First-principles data

| Crystal | Symmetry | System | Theory | Remark | Result |
|---|---|---|---|---|---|
| Co₂Fe₃Ni(112̄0) surface | P3m1 | thickness t = 4.9 Å | MEAM (force field) | not the ground state | E_surf 2.2 J/m² |
| CdPb₄S₅(100) surface | Immm | thickness t = 8.2 Å | vdW-DF2 | doubtful: the cells may differ in a second way, such as a distortion that only some of them made, so their differences needn't come from the stated change | electron affinity χ 3.8 eV |
| ordered Rb₀.₂K₀.₈F(100) surface | C2/m | thickness t = 11.0 Å | DFT-PBEsol | - | E_surf 0.6 J/m² |
| CuMnSe₃Sr | P2₁/m | neutral Mn on the Cu site, relative to the pure elements, supercell of 24 atoms | DFT-PBEsol | - | E_f 0.3 eV |
| Au₆Cu₂Ga | C2/m | neutral missing Cu atom, relative to the pure elements, supercell of 36 atoms | DFT-HSE06 | doubtful: it includes the strain energy of another functional's geometry | E_f 0.5 eV |
| CdF₆Rh | R3̄ | neutral missing F atom, 32 atoms per supercell | r2SCAN+D3(BJ) | - | net spin magnetisation per cell 3 μ_B; largest local magnetic moment (spin contribution) 0.602 μ_B |
| Al₂CoFe | - | film with its surfaces parallel to the (110) planes, about 8 Å thick, with iridium in place of the outermost cobalt | DFT-r2SCAN | doubtful | work function φ 4.9 eV |
| AlMo₂Ti₃ | P4/mmm | neutral Ti on the Mo site, relative to the pure elements, supercell of 24 atoms | r2SCAN+rVV10 | - | E_f 0.1 eV |
| Ta3Ti3WCo5 | Imm2 | - | DFT-PBEsol | - | average distance from Ta to its 14 nearest neighbors 2.792 Å |
| Cu₂GeSnY₂(112̄0) surface | P3m1 | thickness t = 4.4 Å | DFT-HSE06 | - | ionization potential (IP) 3.5 eV |
| NiRh₂Zn₃ | P3̄m1 | - | DFT-r2SCAN | - | unit-cell parameter a 4.165 Å; lattice parameter c 10.20 Å; ρ 9.982 g cm⁻³; mean nearest-neighbour (NN) spacing 2.523 Å; minimum nearest-neighbour distance 2.514 Å |
| F₆MgMnRb₂ | Fm3̄m | Au dopant on a Mg site, 1 out of 4 | PBEsol+DMFT | - | largest screened d-shell local moment in the paramagnetic phase 4.923 μ_B; highest instantaneous on-site magnetic moment of the d electrons 4.930 μ_B |